Computed values

RbCdGeAs2 in P-1, (010) surface, 15.6 Å film / HSE06 / calculated minimum direct band gap: 1.500 eV
Ba3SrTa2O9 in P-3m1, Y substituting for Ta, 1 in 4 / HISS / calculated largest gap near E_F: 2.293 eV / calculated highest occupied to lowest unoccupied eigenvalue gap: 2.091 eV / total magnetic moment per cell: 2 Bohr magnetons / maximum spin magnetic moment on a single atom: 0.662 Bohr magnetons
(001)-oriented fcc thulium surface, 7.5 Å thin film / r²SCAN (remark: doubtful) / surface energy: 0.78 J/m²
K3ZrTa2O9 in P-3m1 / PBEsol / density of states within about 0.4 eV of the Fermi energy: 0.398 states/eV per atom
TaMo4S6Se4 in Cm, Bi atom occupying a Se lattice site (site 2 of 4), 1 out of 8 / MVS / density of states within about 0.4 eV of the Fermi energy: 0.293 states/eV per atom
HfFe4Al in F-43m / r²SCAN / density of states within about 0.4 eV of the Fermi energy: 0.736 states/eV per atom / spin polarization around the Fermi energy: -20.61 % / maximum spin magnetic moment on a single atom: 2.234 Bohr magnetons
Sc8C3Se4O in R-3m, neutral Sc vacancy (next to 2 C and 1 O), 32-atom cell, from the pure elements / PBEsol / formation energy E_f: 3.91 eV
V3Ir in Fm-3m / HSE06 / calculated E_gap: 0.00 eV [observed: V3Ir (A15, Pm-3n): band gap = 0 eV (a metal, no gap)]